formula	symmetry	experiment	functional	remark	result
Cd2Hg2ZnS5	Imm2	-	Hartree-Fock	-	calculated bandgap energy 7.59 eV
chalcopyrite InCuS2	I-42d	band gap 1.5 eV (chalcopyrite, 298 K)	HSE	-	calculated bandgap energy 1.29 eV
CaPd2SiAs	I4mm	-	HSE	-	B_0 106 GPa
rhombohedral WLuN3	R3c	-	MVS	doubtful	directional harmonic mean hole mass ⟨1/m_h*⟩⁻¹ 0.983 m₀
hexagonal Mo2PtWS8	P-6m2	-	BEEF-vdW	-	E_form -0.58 eV per atom
Mg2Hg4TeSe5	Cm	-	PET-OMat-S (machine-learned potential)	-	transverse elastic wave velocity in the polycrystal 1.506 km s⁻¹; Debye temperature from elastic wave velocities 161.1 K
NaGaPH	P3m1	-	MS2	-	calculated minimum direct band gap 2.657 eV
orthorhombic AuKNaAs	Ama2	-	HSE	-	calculated bandgap energy 1.32 eV